## FeCo2Pt in I-4m2
r²SCAN results
net magnetic moment: 1.78 μB per atom

## FeNi6Rh in P4/mmm
r²SCAN results
net magnetic moment: 1.08 μB per atom

## Li2Cr2Si4O11 in P-1
r²SCAN+U results
formation energy: -2.74 eV per atom

## RaSrMgWO6 in F-43m
r²SCAN results
distance to the next valence band: 0.00 eV

## Sr2NiH6 in Cmce
r²SCAN results
formation energy: -0.53 eV per atom

## Sr3IrZn2 in Pnma
r²SCAN results
resistivity times mean free path along worst axis: 52.5 ×10⁻¹⁶ Ω m²

## Ti2Mn3Co in R-3m
r²SCAN results
unscreened plasma energy of free electrons: 3.37 eV
least unscreened plasma energy over polarisations: 3.27 eV
lowest plasmon: 9.39 eV
plasmonic quality −ε1/ε2 at 633 nm: 0.08
sunlight absorbed by an opaque piece: 41 %
daylight through a 10 nm film: 20 %

## Yb3Ge5 in P-62m
r²SCAN results
states at the Fermi level: 0.68 per eV per atom

## Ru6Ga5Al in Cmmm
r²SCAN results
interband ε2 (3 eV): 11
interband ε2 (5 eV): 5.5

## Rh7Pt2 in P-31m
r²SCAN results
wavelength (dip in reflectance): 400 nm
reflectance (dip in reflectance): 74 %

## ordered Ba2.5Sr0.5Zn2 in P4/mmm
r²SCAN results
unscreened plasma energy of free electrons: 3.07 eV
least unscreened plasma energy over polarisations: 1.90 eV
lowest plasmon: 7.98 eV
plasmonic quality −ε1/ε2 at 633 nm: 0.61
sunlight absorbed by an opaque piece: 36 %
daylight through a 10 nm film: 40 %

## LaAu2Si2 in I4/mmm
r²SCAN results
computed band gap with spin-orbit coupling: 0.00 eV